Crystal; Space group; Case; Theory; Remark; net spin within the atom's Voronoi cell [electrons]
HfO2; Pca2_1, No. 29; Ta_Hf–H_i center, charge -3, spin 1/2, about C1 symmetry, nucleus: Hf with 7 O at 2.04 to 2.27 Å, 3.47 Å from the atom with the most spin; DD-PBE0 on HSE06 geometries; the electron may be partly the host's own; 0.002
4H-SiC; -; C-on-Si antisite defect paired with vanadium at the Si position, 4H polytype, charge -1, spin 1, on the quasi-cubic site of Si and the quasi-cubic site of Si, about C1 symmetry, nucleus: Si with 4 C at 1.85 to 1.90 Å, 3.03 Å from the atom with the most spin; DD-PBE0 on HSE06 geometries; -; 0.008